[DFT-r2SCAN] Y5Ir2Sn in No. 140: net moment = 0.05 μB per atom
[DFT-r2SCAN] K2SrPuF8 in No. 119: net moment = 0.33 μB per atom
[r2SCAN+rVV10] CeYSbI2 in P3m1: net moment = 0.00 μB per atom
[DFT-r2SCAN] CePd2Si in Pnma: net moment = 0.00 μB per atom [lab value: saturation moment per atom = 0.275 μB (Fe3C type)]
[DFT-r2SCAN] LuFe6Ge6 in No. 191: net moment = 0.00 μB per atom
[DFT-r2SCAN] Zr3CoSi2 in No. 62: net moment = 0.00 μB per atom
[r2SCAN+rVV10] Rb2LaCeTe4 in No. 10: net moment = 0.00 μB per atom
[DFT-r2SCAN] PtAlRhO6 in No. 163: net moment = 0.22 μB per atom
[r2SCAN+U] KUCl6 in No. 5: net moment = 0.12 μB per atom
[r2SCAN+rVV10] BaCuCrTe3 in No. 63: net moment = 0.51 μB per atom
[DFT-r2SCAN] CeRh6Ge4 in No. 187: net moment = 0.00 μB per atom
[DFT-r2SCAN] V2Pd8Cu in No. 71: net moment = 0.00 μB per atom
[DFT-r2SCAN] Li3PuO4 in No. 139: net moment = 0.00 μB per atom
[r2SCAN+rVV10] Tl3RuBr6 in P21/c: net moment = 0.10 μB per atom
[r2SCAN+U] NiUO4 in Imma: net moment = 0.00 μB per atom
[DFT-r2SCAN] RhPt7Bi2Sb2 in No. 139: net moment = 0.00 μB per atom